r2SCAN gives GeW8 [R-3, No. 148] a K0 of 298 GPa.

r2SCAN gives LuBN2 [R-3c] a K0 of 182 GPa.

r2SCAN gives B2HfMoNi [Imm2, No. 44] a K0 of 253 GPa.

r2SCAN gives calcium plumbate [Pbam, No. 55] a K0 of 118 GPa.

r2SCAN predicts that ordered MgTe0.125S0.875 [F-43m, No. 216] has a K0 of 56 GPa.

r2SCAN gives TaW3 [Immm, No. 71] a K0 of 290 GPa.